Calculated properties

Within rev-vdW-DF2, Ta(NH)I4* on the N-terminated ε-TaN(10-11) surface (remark: this method missed its lab check) is found to have a formation energy relative to Ta(s), HI(g), NH3(g) and H2(g) of -8.98 eV.
adsorbed PF on Co/Si-terminated CoSi(100) was studied in r²SCAN+rVV10//rev-vdW-DF2 (remark: the same calculation in rev-vdW-DF2 missed its lab check; the slab's lower magnetic state isn't used), where its energy of formation from HF(g), PH3(g) and H2(g) equals -1.07 eV.
CHC on I-precovered Rh(111) (4.0 I/nm²) (slab cell with a surface area of 1.01 nm²) was studied in rev-vdW-DF2 (remark: this method missed its lab check on clean surfaces), where its formation energy w.r.t. CH4(g) + H2(g) equals 3.11 eV and its coverage-induced change in adsorption energy from the clean surface (positive if weaker) equals 0.67 eV.
H* on Mo-precovered, Si-terminated tetragonal MoSi2(112) (19.4 Mo/nm²) (slab cell with a surface area of 1.24 nm²) was studied in RPBE//rev-vdW-DF2 (remark: the same calculation in rev-vdW-DF2 missed its lab check on clean surfaces; an adsorbed state may be short-lived), where its formation energy with H2(g) as the reference state equals -0.58 eV and its coverage-induced change in adsorption energy from the clean surface (positive if weaker) equals -0.11 eV.
Within rev-vdW-DF2, atomic O on CO-precovered Ru(0001) (9.8 CO/nm²) (slab cell with a surface area of 1.02 nm²) (remark: this method missed its lab check on clean surfaces) is found to have a formation energy w.r.t. H2O(g) + H2(g) of -0.13 eV and a coverage-induced change in adsorption energy from the clean surface (positive if weaker) of 0.50 eV.
Within HISS, interstitial oxygen in amorphous indium gallium oxide (In:Ga = 2:1) (EF = E_CBM, μ_O = ½E(O2), peroxide site, bond lengths at q = 0: O(1)–Ga 1.90 Å, O(1)–In 2.28 Å, O(2)–Ga 1.89 Å, O(2)–In 2.48 Å) (remark: a learned potential made the glass; not checked against measurements, and a related check on crystals missed; a single hole may be bound too weakly; one site in one model; a lower form of another sort isn't counted) is found to have a ΔEf (charge -1) of 0.17 eV.
Within RPBE//rev-vdW-DF2, CH3C(CH2)(CH3)N adsorbed on the Si-terminated Mo3Si(110) surface (remark: the same calculation in rev-vdW-DF2 missed its lab check) is found to have an energy of formation from CH4(g), NH3(g) and H2(g) of 3.99 eV.
Within DD-PBE0, F on O's site in amorphous In-Ga-Zn oxide (In:Ga:Zn = 2:3:1) (at an O site originally bonded to Ga at 1.94 Å, Ga at 2.06 Å, In at 2.23 Å, In at 2.37 Å, Fermi level at the conduction band minimum, against ½F2 and ½O2) (remark: a learned potential made the glass; not checked against measurements; one site in one model) is found to have a ΔEf (charge +1) of -0.44 eV and a ΔEf (charge -1) of 0.41 eV.
interstitial fluorine in amorphous indium gallium oxide (In:Ga = 1:2) (at a site where it rests at charge -1 as a fluoride ion, with F bonded to Ga at 1.87 Å, Fermi level at the conduction band minimum, against ½F2) was studied in DD-PBE0 (remark: a learned potential made the glass; not checked against measurements; one site in one model), where its ΔEf (charge -1) equals -3.60 eV.
Within optB88-vdW//rev-vdW-DF2, surface-bound Mo(OH)N on (001)-oriented, Mo/N-terminated beta-phase Mo2N (remark: the same calculation in rev-vdW-DF2 missed its lab check) is found to have a formation energy relative to Mo(s), NH3(g), H2O(g) and H2(g) of -0.79 eV.
Within HSE06 (relaxed in HSE06), an intact O2 molecule in the interstitial space of amorphous In–Ga–Zn oxide (In/Ga/Zn = 3/1/1) (cavity-adjacent position occupied in the 0 charge state by spin-triplet O2, both O atoms uncoordinated by metal, εF at the CBM, chemical potential taken from O2 gas) (remark: a learned potential made the glass; not checked against measurements, and a related check on crystals missed; without dispersion; one site in one model) is found to have a ΔEf (charge 0) of 1.08 eV, a ΔEf (charge -1) of 0.36 eV and a ΔEf (charge -2) of 0.22 eV.
MoBr2 adsorbed on the Mo(111) surface was studied in rev-vdW-DF2 (remark: this method missed its lab check), where its formation energy relative to Mo(s), HBr(g) and H2(g) equals -4.45 eV.
Within HISS, one N atom replacing one O atom in amorphous Ga-Zn oxide (Ga:Zn atomic ratio 5:1) (at an O site with original Ga–O bond lengths of 1.85, 1.85 and 1.89 Å, EF at the CBM, referenced to ½N2 and ½O2) (remark: a learned potential made the glass; not checked against measurements, and a related check on crystals missed; a single hole may be bound too weakly; one site in one model) is found to have a ΔEf (charge 0) of 4.83 eV.
CHCC adsorbed on Al-terminated Al3Ti(110) was studied in rev-vdW-DF2 (remark: this method missed its lab check), where its formation energy w.r.t. CH4(g) + H2(g) equals 4.06 eV.
Within DD-PBE0, V_O containing one H in amorphous In_3Ga_1Zn_2O_x (site-averaged, EF at the CBM, relative to ½O2 and ½H2) (remark: a learned potential made the glass; not checked against measurements) is found to have a ΔEf (charge +1) of 3.09 eV.
ZnI adsorbed on the Cu(111) surface was studied in RPBE//rev-vdW-DF2 (remark: the same calculation in rev-vdW-DF2 missed its lab check; some starts fell apart, so it may be short-lived), where its formation energy relative to Zn(s), HI(g) and H2(g) equals -1.42 eV.
Ni(acac) adsorbed on Al/Ni-terminated NiAl(110) precovered with 12.8 Al per nm² (0.94 nm² cell, acac: acetylacetonate) was studied in RPBE//rev-vdW-DF2 (remark: the same calculation in rev-vdW-DF2 missed its lab check on clean surfaces; an adsorbed state may be short-lived), where its formation energy relative to Ni(s), CH4(g), H2O(g) and H2(g) equals 4.96 eV.
Ti(CH3C(CH3)O) adsorbed on Al-terminated γ-TiAl(110) was studied in optB88-vdW//rev-vdW-DF2 (remark: the same calculation in rev-vdW-DF2 missed its lab check), where its formation energy relative to Ti(s), CH4(g), H2O(g) and H2(g) equals 1.01 eV.
Within hybrid DFT (HSE06), an O vacancy near the interface of HfO2/SiO2 on Si(001) (0.1 Å into the amorphous HfO2 from interface 2, the first interface of SiO2 with HfO2, at a site bonded to 2 Hf + 1 Si, Fermi level at the VBM of Si, against O2 molecules) (remark: one site in one model; a nearby site is lower; a lower state of another sort isn't counted; not converged with the cell's size; not checked against measurements) is found to have a ΔEf, charge state 0 of 5.51 eV.
a single water molecule incorporated molecularly or as two hydroxyl groups in amorphous InGaZnO4 with a low density of 5.24 g cm⁻³ (at a site beside a void where it rests at charge 0 as two hydroxyls, with O bonded to Zn at 2.04 Å, In at 2.21 Å, Zn at 2.27 Å, and O bonded to Zn at 1.98 Å, In at 2.15 Å, Fermi level at the conduction band minimum, against water vapour) was studied in HSE06 (relaxed in HSE06) (remark: a learned potential made the glass; not checked against measurements, and a related check on crystals missed; without dispersion; one site in one model), where its ΔEf (charge 0) equals -1.22 eV.
Co(Me-amd) adsorbed on Co(0001) (Me-amd: N,N'-dimethylacetamidinate) was studied in r²SCAN+rVV10//rev-vdW-DF2 (remark: the same calculation in rev-vdW-DF2 missed its lab check), where its formation energy relative to Co(s), CH4(g), NH3(g) and H2(g) equals 4.51 eV.
a substitutional chlorine impurity (Cl_O) in amorphous Ga2O3 (oxygen position formerly bound to four gallium atoms at 1.86, 1.94, 2.05 and 2.08 Å, Fermi level at the bottom of the conduction band, relative to half a molecule each of Cl2 and O2) was studied in HSE06 (relaxed in HSE06) (remark: a learned potential made the glass; not checked against measurements; one site in one model; the ion has left its site, so it's more like an interstitial near a neutral vacancy; includes a lasting rearrangement of the glass), where its ΔEf (charge -1) equals 3.05 eV.
interstitial hydrogen near the Si4O5N2/Si(001) heterointerface (0.5 Å into the Si from interface 2, bonded to 1 N at charge +1, bonded to 1 Si at charge -1, Fermi level at the VBM of Si, against H2 molecules) was studied in DFT (r2SCAN) (remark: one site in one model; its depth differs with its charge; not checked against measurements), where its ΔEf, charge state +1 equals 0.05 eV.
Al(N(CH3)2)Cl adsorbed on Al-terminated θ-CuAl2(001) was studied in RPBE//rev-vdW-DF2 (remark: the same calculation in rev-vdW-DF2 missed its lab check), where its energy of formation from Al(s), CH4(g), NH3(g), HCl(g) and H2(g) equals 0.10 eV.